At the DFT-PBEsol level, Ca2PtO4 in Pbam, #55 shows an elastic-constant Debye temperature TD of 434.0 K.
At the DFT-PBEsol level, K2Mg2CuAgSe4 in P-1, #2 shows an elastic-constant Debye temperature TD of 139.7 K.